Crystal; Space group; System; Method; Energy of formation [eV]
Sb8Sc3Y5; R-3m; neutral antimony vacancy (VSb) (next to 2 Sc and 4 Y), 32-atom supercell, referenced to the pure elements; DFT-PBEsol; 3.02